crystal, space group, functional, remark, bulk modulus [GPa], experiment
monoclinic BiSb3Te6, "Pm, no. 6", PET-MAD-S 1.6+D3(BJ) (machine-learned potential), -, 28, "Bi0.5Sb1.5Te3 (alloy, R-3m): bulk modulus 43.7 GPa (initial sample before powdering, 4 mass% excess Te, ultrasonic)"
monoclinic Ga2AlIn3P4As2, "Cm, no. 8", DFT-PBEsol, -, 70, -
rhombohedral MnNiTe2, "R-3m, no. 166", SevenNet-l3i5 (machine-learned potential), -, 97, -
V2NbWO8, Imm2, PET-OMat-S (machine-learned potential), doubtful: it relaxed to a cell whose proportions differ from the given one's by over 8%, 201, -
tetragonal LaCeB4C4, "P4/m, no. 83", SevenNet-0 (machine-learned potential), -, 145, -
monoclinic Mg2Cd3HgTe6, "C2, no. 5", PET-MAD-S 1.6+D3(BJ) (machine-learned potential), -, 39, -
monoclinic Zr2NbMoC4, "C2/m, no. 12", MACE-MPA-0 (machine-learned potential), -, 313, -
InGaAlP3, P3m1, MACE-MPA-0 (machine-learned potential), -, 81, -
hexagonal Pd12Zr2GeSi3, "P-6, no. 174", PET-OMAD-S (machine-learned potential), -, 182, -
monoclinic Pd3Pt2NiSi3, "Pm, no. 6", MACE-MPA-0 (machine-learned potential), -, 184, -
tetragonal Hf4CN2, "I4/mmm, no. 139", PET-OMat-S (machine-learned potential), -, 209, -
rhombohedral InAlO3, "R32, no. 155", DFT-PBEsol, -, 201, -